Relaxed structures from a DFT study of O at the Σ9 (221)[1-10] symmetric tilt grain boundary in bcc W

They can include metastable forms and reference structures, such as a clean host or a free molecule. Learned potentials proposed many of the starting structures, and made any amorphous part.

A slab (OW148), relaxed in r2SCAN with the first 21 atoms held:
149
Lattice="11.2041 -6.7224 0 2.2408 6.7224 0 0 0 38.45" pbc="T T F"
W 12.135 0.045 17.846
W 3.333 0.087 17.829
W 10.001 1.436 18.449
W 5.567 1.406 18.485
W 1.035 1.242 18.561
W 9.951 -3.811 18.805
W 7.915 3.011 18.934
W 3.298 2.985 18.987
W 7.59 -1.7 19.504
W 4.804 -1.333 19.755
W 4.493 5.34 19.76
W 1.932 5.364 19.775
W 10.347 -1.648 20.003
W 5.712 3.011 20.547
W 1.056 2.975 20.565
W 7.99 -3.815 20.746
W 3.447 1.26 20.946
W 10.169 -5.329 21.072
W 7.964 1.414 21.062
W 1.169 0.076 21.694
W 5.792 0.073 21.661
W 1.036 0.88 6.504
W 5.516 0.883 6.5
W 10.002 0.883 6.494
W 10.002 -4.417 6.94
W 3.276 2.308 6.942
W 7.759 2.307 6.937
W 7.758 -2.926 7.416
W 12.241 -2.927 7.422
W 5.514 3.797 7.421
W 5.515 -1.46 7.866
W 10 -1.459 7.864
W 3.274 5.26 7.871
W 3.275 0.007 8.295
W 7.758 0.008 8.289
W 12.24 0.005 8.293
W 1.035 1.517 8.916
W 5.514 1.52 8.912
W 9.998 1.518 8.906
W 10.001 -3.723 9.435
W 3.275 3 9.441
W 7.757 3.002 9.431
W 7.759 -2.222 9.946
W 12.24 -2.225 9.959
W 5.513 4.502 9.957
W 5.514 -0.733 10.476
W 10.003 -0.737 10.472
W 3.276 5.986 10.485
W 10.001 -5.958 11.014
W 3.272 0.768 11.023
W 7.757 0.768 11.007
W 7.761 -4.46 11.561
W 1.038 2.26 11.579
W 5.514 2.267 11.573
W 5.514 -2.958 12.079
W 10.003 -2.968 12.087
W 3.275 3.757 12.103
W 3.272 -1.465 12.611
W 7.761 -1.462 12.591
W 12.242 -1.474 12.616
W 1.032 0.018 13.15
W 5.513 0.031 13.131
W 10.004 0.021 13.123
W 10.003 -5.216 13.664
W 3.273 1.513 13.682
W 7.755 1.525 13.653
W 7.76 -3.717 14.171
W 1.037 3.003 14.216
W 5.517 3.019 14.21
W 5.52 -2.214 14.691
W 10 -2.23 14.713
W 3.275 4.488 14.733
W 12.229 -0.764 15.246
W 3.275 -0.743 15.236
W 7.764 -0.725 15.194
W 9.994 0.774 15.736
W 1.032 0.766 15.789
W 5.522 0.804 15.758
W 10.006 -4.492 16.255
W 3.277 2.276 16.312
W 7.762 2.277 16.271
W 7.767 -2.975 16.823
W 12.218 -2.994 16.981
W 5.532 3.773 16.986
W 5.567 -1.461 17.241
W 9.941 -1.487 17.325
W 3.254 5.228 17.32
W 7.78 0.114 17.778
W 10.21 0.097 21.806
W 3.485 -1.486 22.208
W 8.004 -1.488 22.209
W 12.387 -1.496 22.284
W 3.457 3.745 22.507
W 5.732 -2.976 22.586
W 10.187 -2.992 22.705
W 1.233 2.258 23.236
W 5.705 2.262 23.201
W 7.955 -4.477 23.314
W 3.476 0.784 23.72
W 10.205 -5.95 23.809
W 7.953 0.781 23.776
W 5.724 -0.745 24.269
W 3.472 5.966 24.287
W 10.191 -0.74 24.352
W 7.961 -2.215 24.823
W 12.429 -2.235 24.83
W 5.713 4.491 24.777
W 3.471 3.011 25.29
W 7.955 3.012 25.316
W 10.198 -3.713 25.372
W 5.715 1.521 25.829
W 1.234 1.52 25.858
W 10.197 1.516 25.896
W 3.475 0.024 26.345
W 7.956 0.016 26.4
W 12.437 0.018 26.416
W 5.719 -1.478 26.887
W 3.467 5.244 26.891
W 10.198 -1.487 26.974
W 5.713 3.749 27.419
W 7.953 -2.983 27.497
W 12.439 -2.977 27.487
W 10.191 -4.473 28.025
W 3.471 2.265 27.956
W 7.964 2.251 27.981
W 1.234 0.768 28.502
W 5.723 0.758 28.481
W 10.184 0.738 28.568
W 3.474 -0.702 28.95
W 7.948 -0.757 29.06
W 12.444 -0.747 29.075
W 5.678 -2.206 29.56
W 3.51 4.522 29.561
W 10.195 -2.254 29.721
W 5.715 2.985 30.042
W 1.254 3.009 30.148
W 7.935 -3.714 30.165
W 10.187 -5.199 30.558
W 3.497 1.575 30.571
W 7.938 1.561 30.599
W 1.212 0.067 31.022
W 5.728 0.066 31.014
W 10.196 0.044 31.068
W 12.542 -1.455 31.53
W 7.867 -1.43 31.516
W 3.47 -1.29 31.496
W 5.433 -2.917 32.002
W 3.756 3.823 32.013
O 5.733 4.053 32.959
